Cr3Si-type V3Pt (at 6 GPa) was studied in revTPSS, where its N(E) within ~0.2 eV of E_F equals 1.401 states/eV per atom.
Within HISS, VAg3 (space group I4/mmm) (remark: not the ground state) is found to have a N(E) within ~0.2 eV of E_F of 0.265 states/eV per atom, a spin polarization around the Fermi energy of -7.59 % and a maximum site-projected spin moment of 3.140 μ_B.
tetragonal VCuAl (space group P4/nmm) (-1% biaxial strain in the (100) plane) was studied in WC, where its N(E) within ~0.2 eV of E_F equals 0.560 states/eV per atom.
hexagonal LaIrAl (space group P-62m) was studied in r2SCAN, where its N(E) within ~0.2 eV of E_F equals 0.666 states/eV per atom.
Within rev-vdW-DF2, cubic V6CuCo (space group Pm-3) (remark: doubtful: the average over energy may be far from the value at the Fermi level itself, and can even change the other way) is found to have a N(E) within ~0.2 eV of E_F of 1.109 states/eV per atom.
Within PBEsol, orthorhombic Fe4Co3Ni (space group Pmmm) is found to have a N(E) within ~0.2 eV of E_F of 1.002 states/eV per atom, a spin polarization around the Fermi energy of -70.99 %, a maximum site-projected spin moment of 2.698 μ_B, a spin-orbit-induced magnetic anisotropy energy (positive for an easy axis) of -0.006 meV/atom, a magnetocrystalline anisotropy constant K (K > 0 for an easy axis) of -0.091 MJ/m³ and an orbital moment m_orb of the most strongly magnetic element of 0.054 μ_B.
orthorhombic Cu2Zn2SSe3 (space group Cmmm) was studied in PBEsol, where its N(E) within ~0.2 eV of E_F equals 0.366 states/eV per atom.
Within HSE12s, rhombohedral MoNbV2C3 (space group R3m) is found to have a N(E) within ~0.2 eV of E_F of 0.410 states/eV per atom.
TaCo2Ni (space group I-4m2) was studied in WC, where its N(E) within ~0.2 eV of E_F equals 0.868 states/eV per atom, its mean Fermi velocity ⟨v_F⟩ equals 2.248 10⁵ m/s, its spin polarization around the Fermi energy equals -50.98 % and its maximum site-projected spin moment equals 0.927 μ_B.
tetragonal MnCo4Al5 (space group P4/mmm) (+1.5% uniaxial strain along [100]) was studied in PBEsol+SOC, where its N(E) within ~0.2 eV of E_F equals 0.489 states/eV per atom, its maximum site-projected spin moment equals 1.927 μ_B and its max. abs. orbital moment on a single atom equals 0.019 μ_B.
A15 Cr3Ir (at 15 GPa) was studied in r2SCAN, where its N(E) within ~0.2 eV of E_F equals 1.339 states/eV per atom.
Within LDA, tetragonal Ti2InGe (space group P4/mmm) is found to have a N(E) within ~0.2 eV of E_F of 0.549 states/eV per atom and a mean Fermi velocity ⟨v_F⟩ of 3.729 10⁵ m/s.
hexagonal SnSe (tin(II) selenide) (space group P-6m2) was studied in HSE06, where its N(E) within ~0.2 eV of E_F equals 0.202 states/eV per atom and its mean Fermi velocity ⟨v_F⟩ equals 7.387 10⁵ m/s.
orthorhombic YZn2In (space group Cmcm) was studied in r2SCAN, where its N(E) within ~0.2 eV of E_F equals 0.313 states/eV per atom.
TiNb3Co2Si4 (space group C2) was studied in N12, where its N(E) within ~0.2 eV of E_F equals 0.731 states/eV per atom.
Within PBEsol, orthorhombic CeRu2CP (space group Cmcm) (+1.5% biaxial strain in the (001) plane) (remark: doubtful: the average over energy may be far from the value at the Fermi level itself, and can even change the other way) is found to have a N(E) within ~0.2 eV of E_F of 1.236 states/eV per atom.
trigonal Ti2ZrSe2Te4 (space group P3m1) (+1.6% biaxial strain in the (0001) plane, other dimensions held) was studied in r2SCAN+SOC, where its N(E) within ~0.2 eV of E_F equals 0.537 states/eV per atom.
hexagonal Hf2CSe (space group P63/mmc) (+2.4% biaxial strain in the (0001) plane, other dimensions held) was studied in SCAN, where its N(E) within ~0.2 eV of E_F equals 0.172 states/eV per atom, its strain energy equals 22.23 meV/atom and its average in-plane stress (σ_xx + σ_yy)/2 (tensile > 0) equals 9.001 GPa.
La2NiO4 (space group I4/mmm) was studied in revTPSS, where its N(E) within ~0.2 eV of E_F equals 0.216 states/eV per atom, its spin polarization around the Fermi energy equals -60.78 % and its maximum site-projected spin moment equals 1.356 μ_B. In the lab, La2NiO4 (phase not stated) shows an ordered moment of 1.68 μB (for Ni, neutron diffraction).
orthorhombic In2BSbAs2 (space group Imm2) (-1% uniaxial strain along [100]) was studied in LDA, where its N(E) within ~0.2 eV of E_F equals 0.130 states/eV per atom.
tetragonal ReCoIn (space group I4mm) was studied in r2SCAN, where its N(E) within ~0.2 eV of E_F equals 0.705 states/eV per atom, its mean Fermi velocity ⟨v_F⟩ equals 2.473 10⁵ m/s, its spin polarization around the Fermi energy equals -49.83 %, its G_H equals 78.15 GPa, its Young's modulus E in the Hill approximation equals 206.6 GPa and its C11 equals 338.1 GPa.
Within revTPSS, tetragonal Sc4FeAl3 (space group P4/mmm) is found to have a N(E) within ~0.2 eV of E_F of 0.350 states/eV per atom.
La2CoNiCu2Si4 (space group P4mm) (+3% biaxial strain in the (110) plane) was studied in WC (remark: doubtful), where its N(E) within ~0.2 eV of E_F equals 0.572 states/eV per atom.
Within PBEsol, Fe7Ni (space group Fm-3m) (remark: not the ground state; doubtful) is found to have a N(E) within ~0.2 eV of E_F of 1.456 states/eV per atom, a spin polarization around the Fermi energy of 22.91 %, a G_H of 136.5 GPa, a Young's modulus E in the Hill approximation of 340.8 GPa, a C11 of 329.3 GPa and a C12 of 174.4 GPa.